{"formula": "otherwise H-covered Si(001) with a (2×1) reconstruction", "case": "reaction Si2H5* + H* → SiH2* + SiH4(g) (elimination from an adsorbed fragment; the group's SiH3 leaves with the other site's H, and its Si atom bonds to that site) at the two atoms of one dimer (Si-Si2H5 and Si-H), 2.36 nm² surface cell", "xc": "transition-state theory on RPBE//r2SCAN+rVV10", "remark": "not checked against measurements", "log₁₀ of the first-order rate constant for barrier crossing at 400 °C, in s⁻¹": -4.6, "log₁₀ of the first-order rate constant for barrier crossing at 600 °C, in s⁻¹": -0.3, "log₁₀ of the first-order rate constant for barrier crossing at 800 °C, in s⁻¹": 2.4, "log₁₀ of the first-order rate constant for barrier crossing at 1000 °C, in s⁻¹": 4.3}